cristobalite-like germanium diselenide (I4̄2d), Cu on the Ge site by hybrid DFT (HSE06) -> distance from the Cu atom to its nearest neighbour, Se (charge +3) 2.44 Å, displacement of the Cu atom from the lattice site (charge +3) 2.47 Å, distance from the Cu atom to its nearest neighbour, Se (charge +1) 2.35 Å, displacement of the Cu atom from the lattice site (charge +1) 1.95 Å, distance from the Cu atom to its nearest neighbour, Se (charge 0) 2.28 Å, displacement of the Cu atom from the lattice site (charge 0) 1.05 Å